| Compound | Symmetry | System | Functional | Remark | Result |
|---|---|---|---|---|---|
| Ta | Im-3m | in uniaxial strain normal to (111), lateral lattice held | GGA-PBEsol | - | true tensile stress (at 1.2% tensile strain) 3.62 GPa; true tensile stress (at 3% tensile strain) 8.51 GPa; true tensile stress (at 6% tensile strain) 15.4 GPa; true tensile stress (at 9% tensile strain) 20.7 GPa; true tensile stress (at 12% tensile strain) 24.0 GPa; true tensile stress (at 15% tensile strain) 26.4 GPa |
| quartz (silicon dioxide) | P3₂21, No. 154 | Va_O-Va_Si complex, charge -1, spin 1/2, about C1 symmetry, nucleus: Si with 4 O at 1.59 to 1.65 Å, 1.59 Å from the atom with the most spin | DD-PBE0 on HSE06 geometries | the isotropic part lacks core polarization | isotropic ²⁹Si hyperfine coupling a 28.6 MHz; axial ²⁹Si hyperfine coupling b (A∥ = a + 2b) -1.58 MHz |
| isolated system of one neutral boron atom and one neutral sodium atom | - | screened-to-unscreened ratio of the internuclear potential, for the lowest state found | scalar-relativistic r2SCAN | not checked against measurements | screening function (1.2 Å apart) 0.0129; screening function (1.3 Å apart) 0.0101; screening function (1.4 Å apart) 0.00766; screening function (1.5 Å apart) 0.00554; screening function (1.6 Å apart) 0.00371; screening function (1.8 Å apart) 0.000964 |
| diffusion of the Al self-interstitial along the coincidence interface of CoAl(110) with Si-terminated 3C-SiC(111) | - | 8:11 surface unit cells, twist angle 12.4°, in-plane strain in SiC of 3.1% and -3.3% | RPBE | the same calculation in r2SCAN missed its lab check; an idealized interface; metastable, as the host can rebuild around the defect; the host has moments that may be an artifact; not relaxed in its magnetic state; the defect's lowest form includes an antisite, and might come apart; the interface was relaxed in a higher electronic state | segregation energy from the same defect in bulk CoAl (negative if bound) -4.69 eV |
| a-InGaZnO₄ (cooling rate 3 K/ps) | - | O atom (bonded to 1 In and 2 Ga; 3.50 Å from the defect) at an O vacancy holding two H (charge 0; as two H on metals; the missing O was bonded to 2 In and 1 Zn; nearest metals In at 2.0 Å, In at 2.1 Å, Zn at 2.2 Å, Ga at 2.9 Å and Zn at 3.3 Å) | r²SCAN | such values missed their lab check; a learned potential made the glass | quadrupole coupling C_Q of ¹⁷O 5.06 MHz; field-gradient asymmetry η 0.85 |
| AlN(101̄0) passivated with NH₂ on Al and H on N, one on each top-layer atom | - | reaction N-H* + N-Hf(NH2)3* → (N)2Hf(NH2)2* + NH3 (condensation; following N-H* + HfCl4 → N-HfCl3* + HCl and then N-HfCl3* + NH3 → N-HfCl2(NH2)* + HCl and then N-HfCl2(NH2)* + NH3 → N-HfCl(NH2)2* + HCl and then N-HfCl(NH2)2* + NH3 → N-Hf(NH2)3* + HCl; the grafted Hf is bonded to one NH and one NH2 of the surface), 0.93 nm² surface cell | transition-state theory on RPBE//r2SCAN+rVV10 | not checked against measurements; the products lie above the transition state | log10 of the rate constant of crossing the barrier in s⁻¹ (100 °C) 5.1; log10 of the rate constant of crossing the barrier in s⁻¹ (200 °C) 6.6; log10 of the rate constant of crossing the barrier in s⁻¹ (300 °C) 7.5; log10 of the rate constant of crossing the barrier in s⁻¹ (400 °C) 8.2 |
| wurtzite-structure AlN containing 16.7 at.% calcium and 16.7 at.% titanium relative to total cations | - | (0001) film, -3% biaxial strain, one Al₃₂Ca₈Ti₈N₄₈ SQS, single-domain | GGA-PBEsol | not checked against measurements | elastic constant C11 293 GPa; elastic constant C12 149 GPa; elastic constant C13 121 GPa; elastic constant C33 284 GPa; elastic constant C44 62 GPa |
| amorphous multicomponent oxide with In, Ga and Zn cations in a mole ratio of 5:1:3 | - | In atom (bonded to 6 O; 3.72 Å from the defect) at an O vacancy (charge 0; the missing O was bonded to 2 In, 1 Ga and 1 Zn; nearest metals In at 1.6 Å, In at 2.0 Å, Zn at 2.5 Å, Ga at 2.8 Å and Zn at 3.6 Å) | HSE06 on r2SCAN geometries | such values missed their lab check, which had only other elements; a learned potential made the glass | quadrupole coupling C_Q of ¹¹⁵In 195 MHz |
| amorphous multicomponent oxide with In, Ga and Zn cations in a mole ratio of 3:2:1 | - | 13 O atoms (those within 4 Å of the defect) at an O vacancy holding one H (charge -1; as H on metal; the missing O was bonded to 3 In and 1 Ga; nearest metals Ga at 2.0 Å, In at 2.3 Å, In at 2.3 Å, In at 2.8 Å and Zn at 3.5 Å) | r²SCAN | not checked against measurements; a learned potential made the glass; it may ionize in a larger cell; metals trap two of the electrons, and in HSE06 such forms are almost never as stable as charge +1; includes a lasting rearrangement of the glass; without the cell's charged background, about 0.2 eV higher per unit of positive charge | mean initial-state O 1s binding-energy shift (relative to the same atoms without the defect) -0.02 eV |
| gaseous NbF5(NCMe) | - | NCMe: acetonitrile | PBE0-D3(BJ) | - | dipole moment 7.95 D; HOMO energy -10.84 eV; calculated HOMO-LUMO gap 8.52 eV; zero-point energy 153.3 kJ/mol; standard entropy at 298 K 442 J/(mol K); harmonic wavenumber of the strongest infrared band 683 cm-1 |
| fluorinated (111) face of bixbyite-structured In₂O₃ carrying 3.4 bridging fluorine atoms per square nanometer | - | surface O atom (bonded to 4 In; 1.8 Å below the surface's top heavy atom; one of 9 alike) | PBEsol ΔSCF on r2SCAN+rVV10 geometries | its lab check passed, but had no case like this | core-level O 1s binding energy (from the vacuum level, calibrated to one measured line) 535.76 eV; core-level O 1s binding-energy shift (relative to the substrate's own line) 0.18 eV |
| an isolated pair of neutral N and Ca atoms | - | lowest electronic state found, the interaction energy over the bare nuclei's repulsion | scalar-relativistic r2SCAN | not checked against measurements | screening function (0.1 Å apart) 0.513; screening function (0.125 Å apart) 0.450; screening function (0.15 Å apart) 0.399; screening function (0.2 Å apart) 0.315; screening function (0.25 Å apart) 0.248; screening function (0.3 Å apart) 0.197 |
| nitrogen substituting for oxygen in amorphous indium zinc oxide with In:Zn = 2:1 | - | on the site of a host O formerly bound to In (2.10 Å), In (2.18 Å), In (2.26 Å) and In (2.26 Å) | DD-PBE0 | a learned potential made the glass; not checked against measurements, and a related check on crystals missed; a single hole may be bound too weakly; one site in one model | transition level below conduction band (+1/0) 0.04 eV; transition level below conduction band (0/-1) 0.69 eV; transition level above valence band (+1/0) 2.48 eV; transition level above valence band (0/-1) 1.83 eV |
| copper | Fm3̄m, No. 225 | In impurity on the (111) surface, In adatom attached to the close-packed B-type step (triangular microfacet) of unreconstructed vicinal (332), terrace width 11.7 Å, one In per 7.6 Å of step | GGA-PBEsol | converged only to about 0.04 eV | change in the work function from the clean surface's -0.06 eV |
| the reaction Ta(NH)F3* → Ta(NH)F2* + F* on N-terminated ε-TaN(10-11) | - | - | r2SCAN+rVV10//rev-vdW-DF2 | the same calculation in rev-vdW-DF2 missed its lab check; an earlier saddle may be higher | activation barrier from the adsorbed reactant 0.45 eV |
| [Sn(H₂PO₄)(OH)₃(H₂O)₂] species in an aqueous medium | - | octahedral, singlet, ligand bound by 1 phosphoryl O, protonated at phosphoryl O ×2; ligand, in any protonation state: phosphate | ωB97M-V/SMD//B3LYP-D4 with no outer waters | - | intrinsic atomic orbital charge on Sn 1.98 e; intrinsic atomic orbital charge on the H2PO4 ligand -0.87 e; mean intrinsic atomic orbital charge per water ligand 0.20 e; mean intrinsic atomic orbital charge per hydroxide ligand -0.51 e; intrinsic atomic orbital charge on the most positive H 0.449 e |